{"formula": "monoclinic cesium erbium fluoride Cs3ErF6", "sg": "C2/m, no. 12", "xc": "DFT-r2SCAN", "hole mass 17° off [101] [m_0]": 4.2, "hole mass 16° off [10−1] [m_0]": 12, "hole effective mass along the b axis [m_0]": 14}